Calculated properties

With GGA-PBEsol, we obtain for CaYPd2Sn2 [P-3m1, no. 164] a softest optical mode frequency at q = 0 (negative if unstable) of 62.39 1/cm.
With DFT-LDA, we obtain for VWS3Se [P3m1, no. 156] a density of electronic states g(E) within roughly 0.4 eV on either side of the Fermi level of 0.408 states/eV per atom, a spin polarization near the Fermi level of -5.73 % and a largest single-site spin moment (m_max) of 0.465 μ_B.